DFT results

## amorphous In-Ga-Zn oxide (In:Ga:Zn = 1:4:1), O atom (bonded to 3 In; 2.74 Å from the defect) at interstitial H (charge +1; as a hydroxyl; nearest metals Ga at 2.2 Å, Zn at 2.4 Å, Ga at 2.7 Å, In at 2.8 Å and In at 2.9 Å)
HSE06 on r2SCAN geometries results
remark: such values missed their lab check; a learned potential made the glass
¹⁷O NMR quadrupolar coupling parameter C_Q: 6.01 MHz